Computed values

Formula	Symmetry	System	Functional	Remark	Magnetic moment [μB per atom]	measured
Cd3MnS3Se	Amm2	-1% biaxial strain in the (001) plane	MS1	-	0.62	-
BaSrZrMnO6	F-43m	spins parallel	HISS	-	0.30	-
Co3NiGa2	P-3m1	-	r²SCAN	-	0.57	-
TiMnIrPt	Pmmm	on the lattice of TiMnCoPt	r2SCAN-L	-	0.60	-
Mn2W7	P-3m1	-	PBEsol	-	0.24	-
CrRh2Ge	I4/mmm	-	rSCAN	-	0.00	-
PdNO2F6	Cmmm	-	SOGGA	-	0.10	-
Sc2FeC2	C2/m	-	MGGAC	-	0.50	-
MnNi3	I4/mmm	-	PBEsol	-	1.10	MnNi3 (Cu3Au type, Pm-3m): saturation moment per atom = 1.1 μB (0 K, ordered state)
CrTiSiC3	P3m1	-	MS-PBEl	-	0.33	-
VWSe2Te2	P-6m2	-	PBEsol	-	0.16	-
CrHfCN	I-4m2	-	r2SCAN+rVV10	-	0.66	-
ReTe2	P-6m2	on the lattice of WTe2	PBEsol	doubtful	0.14	-
Y2MnZrS6	R3	under biaxial strain of +1.6% in the (10-10) plane, other dimensions fixed	HSE06	-	0.50	-
Fe7Ga	I4/mmm	-	AM05+SOC	-	1.95	-
VAu2	Immm	-	LDA	not the ground state	0.56	-
Fe2Co7Pt3	Cm	-	BEEF-vdW	-	1.52	-
VPt2S2Se4	P-3m1	spin-polarized, FM	LDA (VWN)	-	0.15	-
FeIn2SnO6	R-3	spins ferromagnetic	PBEsol	-	0.42	-
Sr2CoWO6	Fm-3m	-	HSEsol	-	0.30	-
Ru4CoNi3	Imm2	-	r²SCAN	-	0.19	-
Fe2Pd2Ni5	C2/m	-1.5% (010) biaxial strain	HSE06	-	1.26	-
DyPo	R-3m	under biaxial strain of +2.4% in the (11-20) plane, other dimensions fixed	PBEsol	-	0.00	-
UGeTe	I4/mmm	-	LDA	-	0.53	-
LiMnPO	Pmma	-	r2SCAN-L	-	0.00	-
ZrFe2Pd9	P4/mmm	-	r²SCAN	-	0.77	-
Co6Ge5Al	Cmmm	-	PBEsol	-	0.36	-
YFeCd5	P4/mmm	+0.8% (110) biaxial strain	HSE12	not the ground state	0.00	-
Fe4NiGa2	R-3m	-	LDA	-	1.16	-
cubic KMnCl3	-	-3% (111) biaxial strain	PBEsol	-	0.00	-
ordered Mo0.5W0.5FeAs2	Pm	-	vdW-DF2	-	0.49	-
VRe2	Fd-3m	-	PBEsol+SOC	doubtful	0.25	-